DFT results

With r2SCAN on HSE06 geometries, we obtain for a Mn dopant on a Si site (MnSi) in zinc-blende Si0.5Ge0.5 (an ordered alloy, charge +1, spin 1, about Td symmetry, nucleus: Si with 4 Ge at 2.40 Å, 5.55 Å from the atom with the most spin, mean of 6 alike) (remark: may be spin-contaminated) a Voronoi atomic spin population ρ of -0.001 electrons.

Calculations on aqueous HF2⁻ cleavage of the Si-O bond of Si(OH)2-O in a Si(OH)2O(SiH2O)4 ring cluster for SiO2 (3 additional explicit water molecules, 1 M etchant, associative mechanism) with ωB97M-V/C-PCM//B3LYP-D4 (remark: this method missed its lab check; the change with temperature is unreliable; rough, as its top isn't a saddle) yield a per-bond log10 TST rate (rate in s⁻¹) for 1 M etchant at T = 80 °C of 4.9.

Calculations on a Sn-vacancy complex (SnC–VC) in diamond (C) (charge -1, spin 1/2, about C2h symmetry, nucleus: C with 4 C at 1.51 to 1.55 Å, 1.51 Å from the atom with the most spin, mean of 4 alike) with HSE06 yield a smallest-magnitude principal value of the ¹³C hyperfine tensor of -6.44 MHz, a principal ¹³C hyperfine coupling constant of intermediate magnitude of -7.66 MHz, a principal ¹³C hyperfine coupling constant of largest magnitude of -8.21 MHz and a core polarisation term of the ¹³C isotropic HFCC of 0.63 MHz.

Calculations on Si-C scission of SiF3-C2H5 by undissociated HF in water, modelling a low-k film before or after plasma exposure (3 additional explicit water molecules, 1 M etchant, associative mechanism) with ωB97M-V/SMD//B3LYP-D4 (remark: this method missed its lab check) yield a gas-phase electronic term ΔE‡_gas of the Gibbs energy of activation at 25 °C of 121.4 kJ mol⁻¹, a continuum solvation correction ΔΔG_solv to the free-energy barrier at 25 °C of -35.0 kJ mol⁻¹, a ZPE contribution to ΔG‡ at 25 °C of -0.8 kJ mol⁻¹, a thermal contribution to the activation enthalpy (excluding zero-point energy) at 25 °C of 0.0 kJ mol⁻¹ and a contribution of the entropy of activation to ΔG‡ at 25 °C (−TΔS‡) of 50.9 kJ mol⁻¹.

Calculations on an O atom (bonded to 1 In and 2 Ga at 1.87 to 2.07 Å) in amorphous In-Ga-Zn oxide (In:Ga:Zn = 3:2:1) (defect-free, quenched sample 3) with r2SCAN with semicore states (remark: such values missed their lab check; a learned potential made the glass; the sign means little, as η is near 1) yield a ¹⁷O NMR quadrupolar coupling parameter C_Q of -4.79 MHz.

Calculations on an O atom (bonded to 2 Ga and 1 Zn; 3.97 Å from the defect) at an O vacancy holding one H (charge -1; as H on metal; the missing O was bonded to 2 Ga and 1 Zn; nearest metals Ga at 1.7 Å, Zn at 2.0 Å, Ga at 2.5 Å, Zn at 3.0 Å and Ga at 3.1 Å) in amorphous Ga-Zn-O with Ga:Zn = 2:1 with r2SCAN (remark: not checked against measurements; a learned potential made the glass; metals trap two of the electrons; without the cell's charged background, about 0.2 eV higher per unit of positive charge; with the core hole its sign may differ) yield a ΔEB(O 1s, initial state) with respect to the pristine-film O average of -0.49 eV and an initial-state O 1s core-level binding energy shift relative to the same atom in the defect-free structure of -0.13 eV.

With r2SCAN, we obtain for the F-43m GaP host with magnesium incorporated at 3.12% of the gallium lattice positions (7.7×10²⁰ cm⁻³) (regular array of uncharged dopant atoms, r2SCAN-optimized cell of the undoped host, site point group -43m) (remark: not checked against measurements) a mean bond distance between the magnesium atom and its first neighbours of 2.457 Å, a Mg off-center displacement of 0.00 Å and a mean bond distance between the atom to be replaced and its first neighbours in the perfect host crystal of 2.361 Å.

With HSE06-D3(BJ)//r2SCAN+rVV10, we obtain for the reaction O-GeH3* + NH3 → O-GeH2(NH2)* + H2 (co-reactant's ligand exchange; following O-H* + Ge2H6 → O-GeH3* + GeH4; the grafted Ge is bonded to one O of the surface; GeH3 = germyl) on (101)-oriented alpha-cristobalite SiO2 with a silanol number of 4.9 OH/nm2 (all single silanols) (simulation cell of area 1.63 nm²) a theoretical HOMO–LUMO gap of the thin slab before reaction (including surface states) of 7.42 eV, a highest occupied level of the slab relative to the vacuum level before the reaction of -8.71 eV, a position of the initial slab's lowest empty electronic state relative to E_vac of -1.28 eV, a theoretical gap between the highest occupied and lowest unoccupied levels of the thin slab at the transition state (surface states included) of 6.34 eV, a theoretical thin-slab band gap including surface states after the reaction and removal of any gaseous product of 7.09 eV and a highest occupied orbital energy E_HOMO of the reacted slab (vacuum level at zero, any gaseous product desorbed) of -8.02 eV.

With HSE06 on r2SCAN+rVV10 geometries, we obtain for a bilayer of GaSe-type GaInTe2 (Te-Ga-In-Te from the bottom) on GaSe-type GaInTe2 (Te-In-Ga-Te from the bottom) in AbbA BaaB stacking (stacking order: bottom → top, anions: uppercase) (remark: not checked against measurements) an E_VBM relative to the top-surface vacuum level, at k = Γ + 0.12(K − Γ) of -5.466 eV, a contribution of layer 1 from the bottom to the valence band maximum of 50 %, a contribution of layer 2 from the bottom to the valence band maximum of 50 %, an E_CBM(M) − E_vac (top side) of -3.994 eV, a CBM weight on layer 1 from the bottom of 50 % and a CBM weight on layer 2 from the bottom of 50 %.

With DD-PBE0 on HSE06 geometries, we obtain for a Ga dopant on an Al site next to a vacant Al site (GaAl–VAl) in AlN (charge -1, spin 1, about C1 symmetry, nucleus: Ga with 4 N at 1.91 to 1.95 Å, part of the defect, 3.78 Å from the atom with the most spin) (remark: the isotropic part lacks core polarization) a ⁶⁹Ga isotropic hyperfine coupling of -44.8 MHz and an anisotropic part (A∥ − a_iso)/2 of the ⁶⁹Ga hyperfine interaction of 1.69 MHz.

Calculations on the gas-phase reaction SiClF(CH3)2 + HF → SiClF2CH3 + CH4 with transition-state theory with Eckart tunneling on r2SCAN-D4//ωB97X-D3(BJ) (remark: the same calculation in ωB97M-V missed its lab check on rates) yield a common logarithm of the high-pressure limiting rate coefficient in cm³ molecule⁻¹ s⁻¹ at 100 °C of -30.8, a common logarithm of the high-pressure limiting rate coefficient in cm³ molecule⁻¹ s⁻¹ at 200 °C of -27.2, a common logarithm of the high-pressure limiting rate coefficient in cm³ molecule⁻¹ s⁻¹ at 300 °C of -24.8 and a common logarithm of the high-pressure limiting rate coefficient in cm³ molecule⁻¹ s⁻¹ at 400 °C of -23.1.

With transition-state theory on RPBE with r2SCAN+rVV10's prefactor, we obtain for an isolated Rh adatom at a close-packed step edge of Pt(100) (remark: the same calculation in r2SCAN+rVV10 missed its lab check on barriers; functionals disagree on its spin; the prefactor is assumed, and may be tenfold off) a per-path rate constant for interlayer exchange down the step at 25 °C of 0.49 s⁻¹, a per-path rate constant for interlayer exchange down the step at 100 °C of 180 s⁻¹, a per-path rate constant for interlayer exchange down the step at 250 °C of 160000 s⁻¹ and a per-path rate constant for interlayer exchange down the step at 400 °C of 6.6e+06 s⁻¹.